Simulation summary

InPbO2 (01-15) surface (R-3m, no. 166) by DFT (r2SCAN) (remark: perhaps lowered by a distortion) -> surface energy 0.5 J/m2
TiW3 (Immm), (013) surface by DFT (r2SCAN) -> surface energy 3.4 J/m2
Mg3WN4 (Pmn21), (110) surface by DFT (r2SCAN) -> surface energy 1.3 J/m2
Pt9Ag17As (R3m), (01-12) surface by DFT-PBEsol -> surface energy 1.4 J/m2
CoPr3C4 (510) surface (C2/m, no. 12), ISPIN = 1 by DFT (r2SCAN) -> surface energy 1.1 J/m2
Al10CdO16 (10-11) surface (R3m, no. 160) by DFT (r2SCAN) -> surface energy 1.5 J/m2
CaGa2Te4 (Cccm), (010) surface by r2SCAN+rVV10 -> surface energy 0.4 J/m2
Fe6SiB2 (011) surface (Immm, no. 71) by DFT (r2SCAN) -> surface energy 2.4 J/m2
In8CdY7Te16 (0001) surface (R-3m, no. 166) by DFT (r2SCAN) -> surface energy 0.1 J/m2
A15 SnZr3 (211) surface by DFT (r2SCAN) -> surface energy 1.5 J/m2
CdPbTe2 (10-11) surface (R-3m, no. 166) by r2SCAN+rVV10 -> surface energy 0.5 J/m2
ScSb15Br48 (11-1) surface (Cm, no. 8) by r2SCAN+rVV10 -> surface energy 0.2 J/m2
Al2Pd5Si (100) surface (Pbam, no. 55) by DFT (LDA) -> surface energy 1.6 J/m2
CrNi2Se4 (101) surface (Cm, no. 8) by DFT (r2SCAN) -> surface energy 0.4 J/m2
tin(IV) selenide (111) surface (I4/mcm, no. 140) by r2SCAN+rVV10 -> surface energy 0.3 J/m2
In2Mg6Sr (112) surface (P4/mmm, no. 123) by DFT (r2SCAN) -> surface energy 0.7 J/m2
hafnium pentatelluride (041) surface (Cmcm, no. 63) by vdW-DF3-opt2 -> surface energy 0.2 J/m2
RhYO3 (102) surface (Pnma, no. 62) by r2SCAN+rVV10 -> surface energy 2.3 J/m2
Ir4CrV3 (201) surface (P4/mmm, no. 123) by DFT (r2SCAN) -> surface energy 2.3 J/m2
W2TmNaO8 (010) surface (P2/c, no. 13) by DFT (r2SCAN) -> surface energy 0.4 J/m2
Rh2Th5 (31-1) surface (C2/c, no. 15) by DFT (r2SCAN) -> surface energy 1.3 J/m2
ReZrHf14O32 (10-1) surface (P1, no. 1) by DFT (r2SCAN) -> surface energy 1.6 J/m2
LiNaS (101) surface (P4/nmm, no. 129) by DFT (r2SCAN) -> surface energy 0.5 J/m2
GaBe2Hf2 (211) surface (P4/mbm, no. 127) by DFT (r2SCAN) -> surface energy 2.3 J/m2
FeDyB (001) surface (P4/nmm, no. 129) by r2SCAN+rVV10 -> surface energy 0.9 J/m2
CuNiSc (001) surface (Imma, no. 74), ISPIN = 1 by DFT (r2SCAN) -> surface energy 1.8 J/m2
Fe3Co7 (C2/m), (510) surface by DFT (r2SCAN) -> surface energy 2.5 J/m2
Rh6Ti2B (100) surface (Fm-3m, no. 225) by DFT (r2SCAN) -> surface energy 2.6 J/m2
TiHf2O6 (310) surface (P21/c, no. 14) by r2SCAN+rVV10 -> surface energy 1.6 J/m2
Sc4As2O (I4/mmm), (103) surface by r2SCAN+rVV10 -> surface energy 1.3 J/m2
dibarium silicate (001) surface (Pnma, no. 62) by DFT (r2SCAN) (remark: perhaps lowered by a distortion) -> surface energy 0.7 J/m2
AlGaAsP (11-26) surface (R3m, no. 160) by DFT (r2SCAN) -> surface energy 1.1 J/m2